| Formula | System | Method | Remark | Result |
|---|---|---|---|---|
| one CO molecule on free-standing monolayer h-BN with a 16-atom hole (four rings, fused as in pyrene) whose 10 rim atoms each carry one H | the relaxed defect's two sides differ, and one is called the upper, at the transition state for passing through | r2SCAN+rVV10 | - | height of its centre of mass above the sheet's mid-plane 0.31 Å; in-plane radial distance r of the center of mass from the defect center 0.79 angstrom; acute angle between the line from the molecule's O to its C and the sheet's normal 33 degrees; net Bader charge on the molecule 0.00 e; nearest O–H distance (O in the molecule, H in the sheet) 2.55 angstrom; nearest C–H distance (C in the molecule, H in the sheet) 2.78 angstrom |
| one H<sub>2</sub> molecule on free-standing single-layer 1H-MoTe<sub>2</sub> with one Te atom removed from the top face | physisorbed above the sheet, at its energy minimum | r2SCAN+rVV10 | the molecule can also react with the sheet | height of its centre of mass above the sheet's mid-plane 3.96 Å; in-plane radial distance r of the center of mass from the defect center 0.02 angstrom; tilt angle θ between the molecular axis and the 2D sheet's normal 7 degrees; net Bader charge on the molecule -0.02 e; nearest H–Te distance (H in the molecule, Te in the sheet) 3.78 angstrom; intramolecular H-H bond length 0.746 angstrom |